crystal	symmetry	system	theory	remark	surface energy per unit area [J/m²]
Cu7Al3(1 0 0)	C2/m	6.4 Å film	LDA	doubtful: it includes the strain energy of another functional's geometry	1.88
TiVC	I-42d	(110) surface, 4.8 Å film	WC	doubtful: it includes the strain energy of another functional's geometry	3.28
Hf2CoCuGe2	P3m1	(11-20) surface, 4.1 Å film	PET-OMat-S (machine-learned potential)	-	1.62
ScGe3(0 0 1)	Cmcm	7.6 Å film	r²SCAN+SOC	doubtful: it includes the strain energy of another functional's geometry	1.00
LuAlSi	Cmcm	(100) surface, 7.9 Å film	PBEsol	-	1.50
Ru2CuAl3(1 0 0)	Pmma	10.4 Å film	PBEsol	-	2.19
Sn3SeTe2(11-20)	P-3m1	4.4 Å film	revTPSS	doubtful: it includes the strain energy of another functional's geometry	0.20
TaNbSn	I4mm	(100) surface, 3.5 Å film	r²SCAN+SOC	-	2.09